PET-OMAD-S (machine-learned potential) gives trigonal InGa₅As₆ (P31m, trigonal) a bulk modulus of 62 GPa.
r²SCANh predicts that ScAuO3 (Cmmm) has a computed band gap of 1.8 eV.
hybrid DFT (HSE06) gives Ca3InO (Pm-3m) (at 4 GPa) a volume of 22 Å³/atom.
HLE17 predicts that orthorhombic HfAu (Pmma, orthorhombic) has a density of states within about 0.2 eV of the Fermi level of 1.184 states/eV per atom and a mean Fermi velocity of 2.972 10⁵ m/s.